Simulation summary

ωB97M-V/C-PCM//B3LYP-D4 predicts that the aqueous reaction H2O + Si(OH)3(CH(SiH3)2) → Si(OH)4 + SiH3(CH2SiH3) (undissociated molecules at 1 mol/L in pure water, no explicit solvent) (remark: checked against only a few measurements) has a Gibbs energy of reaction at 25 °C of -95.3 kJ/mol.
ωB97M-V/C-PCM//B3LYP-D4 predicts that the aqueous reaction CH3C(O)OOH + SiH2(OH)(SbH2) → CH3COOH + SiH2(OH)(OSbH2) (undissociated molecules at 1 mol/L in pure water, no explicit solvent) (remark: checked against only a few measurements) has a Gibbs energy of reaction at 25 °C of -416.6 kJ/mol.
r2SCAN-D4/SMD//B3LYP-D4 gives the process Si(NH2)3(NHBH2) + H2O → BH2(NH2) + Si(OH)(NH2)3 in the aqueous phase (1 M undissociated species in pure water, implicit solvent only) (remark: checked against only a few measurements) a Gibbs energy of reaction at 25 °C of -60.0 kJ/mol.
r2SCAN-D4/SMD//B3LYP-D4 gives the process H2O + Ge(OH)3(OGeH3) → GeH3(OH) + Ge(OH)4 in the aqueous phase (1 M undissociated species in pure water, implicit solvent only) (remark: checked against only a few measurements) a Gibbs energy of reaction at 25 °C of -2.5 kJ/mol.
ωB97M-V/SMD//B3LYP-D4 gives the aqueous reaction H3PO4 + Sn(OH)2(CH3)(OSn(OH)3) → Sn(OH)3(OP(O)(OH)2) + Sn(OH)3(CH3) (1 M undissociated species in pure water, implicit solvent only) (remark: checked against only a few measurements) a Gibbs energy of reaction at 25 °C of -10.6 kJ/mol and an electronic energy of reaction of -2.3 kJ/mol.
DLPNO-CCSD(T)/CBS//B3LYP-D4 plus ωB97M-V/SMD solvation gives the process Si(OH)2(CH3)(OSiH3) + HF → SiF(OH)2(CH3) + SiH3(OH) in the aqueous phase (1 M undissociated species in pure water, implicit solvent only) (remark: checked against only a few measurements; the continuum hydrates HF too weakly) a Gibbs energy of reaction at 25 °C of -32.4 kJ/mol.
DLPNO-CCSD(T)/CBS//B3LYP-D4 plus ωB97M-V/SMD solvation predicts that the process HF + GeF(SiH3)3 → GeF2(SiH3)2 + SiH4 in the aqueous phase (1 M undissociated species in pure water, implicit solvent only) (remark: checked against only a few measurements; the continuum hydrates HF too weakly) has a Gibbs energy of reaction at 25 °C of -42.5 kJ/mol.
r2SCAN-D4/SMD//B3LYP-D4 predicts that the process Br2 + Si(OH)3(SiH3) → SiBr(OH)3 + SiH3Br in the aqueous phase (1 M undissociated species in pure water, implicit solvent only) (remark: checked against only a few measurements) has a Gibbs energy of reaction at 25 °C of -297.7 kJ/mol.
ωB97M-V/C-PCM//B3LYP-D4 gives the process HF + SiF(NH2)2(NHSiH3) → SiH3(NH2) + SiF2(NH2)2 in the aqueous phase (1 M undissociated species in pure water, implicit solvent only) (remark: checked against only a few measurements) a Gibbs energy of reaction at 25 °C of -78.3 kJ/mol.
PBE0-D3(BJ)/SMD//B3LYP-D4 predicts that the aqueous-phase conversion of Sn(OH)3(OIn(OH)2(H2O)) and H3PO4 into P(O)(OH)2(OIn(OH)2(H2O)) and Sn(OH)4 (1 M undissociated species in pure water, implicit solvent only) (remark: checked against only a few measurements) has a Gibbs energy of reaction at 25 °C of -45.0 kJ/mol.
PBE0-D3(BJ)/SMD//B3LYP-D4 predicts that the process H2O2 + Ga(OH)2(SbH2)(H2O) → H2O + Ga(OH)2(OSbH2)(H2O) in the aqueous phase (1 M undissociated species in pure water, implicit solvent only) (remark: checked against only a few measurements) has a Gibbs energy of reaction at 25 °C of -326.0 kJ/mol.
PBE0-D3(BJ)/SMD//B3LYP-D4 gives the aqueous reaction HBr + In(OH)2(PH2)(H2O) → PH3 + InBr(OH)2(H2O) (undissociated molecules at 1 mol/L in pure water, no explicit solvent) (remark: checked against only a few measurements) a Gibbs energy of reaction at 25 °C of -75.4 kJ/mol.
DLPNO-CCSD(T)/CBS//B3LYP-D4 plus ωB97M-V/SMD solvation predicts that the process Si(OH)3(NHCH3) + HF → CH3(NH2) + SiF(OH)3 in the aqueous phase (1 M undissociated species in pure water, implicit solvent only) (remark: checked against only a few measurements; the continuum hydrates HF too weakly) has a Gibbs energy of reaction at 25 °C of -86.3 kJ/mol.
PBE0-D3(BJ)/SMD//B3LYP-D4 gives the aqueous-phase conversion of Mo(O)2(OH)(OMo(O)2(OH)) and H2SO4 into S(O)2(OH)(OMo(O)2(OH)) and Mo(O)2(OH)2 (1 M undissociated species in pure water, implicit solvent only) (remark: checked against only a few measurements) a Gibbs energy of reaction at 25 °C of 20.4 kJ/mol.
PBE0-D3(BJ)/SMD//B3LYP-D4 gives the aqueous-phase reaction between H3PO4 and Si(OH)(OSiH3)3 giving Si(OSiH3)3(OP(O)(OH)2) and H2O (1 M undissociated species in pure water, implicit solvent only) (remark: checked against only a few measurements) a Gibbs energy of reaction at 25 °C of 6.6 kJ/mol.
DLPNO-CCSD(T)/CBS//B3LYP-D4 plus ωB97M-V/SMD solvation predicts that the process HF + Si(SiH3)(OSiH3)3 → SiF(SiH3)(OSiH3)2 + SiH3(OH) in the aqueous phase (1 M undissociated species in pure water, implicit solvent only) (remark: checked against only a few measurements; the continuum hydrates HF too weakly) has a Gibbs energy of reaction at 25 °C of -25.4 kJ/mol.
PBE0-D3(BJ)/SMD//B3LYP-D4 predicts that the process HF + Ti(OH)3(OSi(OH)3) → Si(OH)4 + TiF(OH)3 in the aqueous phase (1 M undissociated species in pure water, implicit solvent only) (remark: checked against only a few measurements; the continuum hydrates HF too weakly) has a Gibbs energy of reaction at 25 °C of -42.4 kJ/mol.
PBE0-D3(BJ)/SMD//B3LYP-D4 gives the aqueous reaction H2SO4 + Si(OH)3(OSiF3) → SiF3(OS(O)2(OH)) + Si(OH)4 (undissociated molecules at 1 mol/L in pure water, no explicit solvent) (remark: checked against only a few measurements) a Gibbs energy of reaction at 25 °C of 49.6 kJ/mol.
PBE0-D3(BJ)/SMD//B3LYP-D4 predicts that the process HF + SiH(OH)(SiH3)2 → SiHF(OH)(SiH3) + SiH4 in the aqueous phase (1 M undissociated species in pure water, implicit solvent only) (remark: checked against only a few measurements; the continuum hydrates HF too weakly) has a Gibbs energy of reaction at 25 °C of -120.4 kJ/mol.
r2SCAN-D4/SMD//B3LYP-D4 predicts that the aqueous reaction Si(NH2)3(N(CH3)2) + H3PO4 → CH3(NHCH3) + Si(NH2)3(OP(O)(OH)2) (1 M undissociated species in pure water, implicit solvent only) (remark: checked against only a few measurements) has a Gibbs energy of reaction at 25 °C of -109.5 kJ/mol.
r2SCAN-D4/SMD//B3LYP-D4 gives the process H2O2 + Ge(SiH3)(OSiH3)3 → H2O + Ge(OSiH3)4 in the aqueous phase (1 M undissociated species in pure water, implicit solvent only) (remark: checked against only a few measurements) a Gibbs energy of reaction at 25 °C of -426.0 kJ/mol.
PBE0-D3(BJ)/SMD//B3LYP-D4 predicts that the process CH3C(O)OOH + GeH2(GeH3)2 → CH3COOH + GeH2(GeH3)(OGeH3) in the aqueous phase (1 M undissociated species in pure water, implicit solvent only) (remark: checked against only a few measurements) has a Gibbs energy of reaction at 25 °C of -326.2 kJ/mol.
PBE0-D3(BJ)/SMD//B3LYP-D4 gives the aqueous reaction HCl + Si(OH)3(OHfF3) → Si(OH)4 + HfF3Cl (undissociated molecules at 1 mol/L in pure water, no explicit solvent) (remark: checked against only a few measurements) a Gibbs energy of reaction at 25 °C of -12.3 kJ/mol.
PBE0-D3(BJ)/SMD//B3LYP-D4 gives the aqueous reaction H3PO4 + H12N4O2Si4 (SMILES O[Si]1(O)N[SiH2]N[SiH2]N[SiH2]N1) → Si(OH)2(OP(O)(OH)2)(NHSiH2NHSiH2NHSiH2NH2) (1 M undissociated species in pure water, implicit solvent only) (remark: checked against only a few measurements) a Gibbs energy of reaction at 25 °C of -60.2 kJ/mol.